According to GGA-PBEsol, LuSbAs [C2, no. 5] (+3% uniaxial strain along [010]) has a density of states within about 0.4 eV of the Fermi energy of 0.307 states/eV per atom, an E_strain of 7.414 meV/atom and a σ (uniaxial, tension positive) of 3.610 GPa.

According to GGA-PBE, In2Pd9Au [Cmmm, no. 65] (at 6 GPa) (remark: doubtful) has a density of states within about 0.4 eV of the Fermi energy of 0.772 states/eV per atom.

According to GGA-PBE, Co7Hf4Ge6 [Im-3m, no. 229] (+4.5% shear strain between [110] and [001]) has a density of states within about 0.4 eV of the Fermi energy of 0.452 states/eV per atom.

According to GGA-PBE, NbTaC2 [Cm, no. 8] (+1% uniaxial strain along [001], other dimensions held) has a density of states within about 0.4 eV of the Fermi energy of 0.336 states/eV per atom.